Formula & System & Theory & Remark & Core-level Mo 3d5/2 binding energy (from the Fermi level, calibrated to one measured line) [eV] & Core-level Mo 3d5/2 binding-energy shift (relative to the substrate's own line) [eV] \\
\hline
adsorbate-free Mo (110) facet & surface Mo atom (bonded to 10 Mo, and to 2 C and Mg of the adsorbate; 0.2 Å above the adsorbate-free surface's top heavy atom; one of 2 alike) beside intact adsorbed MgCp2, at a coverage of 0.89/nm² & PBEsol ΔSCF on r2SCAN+rVV10 geometries & its lab check passed, but had no case like this; partly dissociated, with a bond stretched by over 18% & 227.77 & -0.13 \\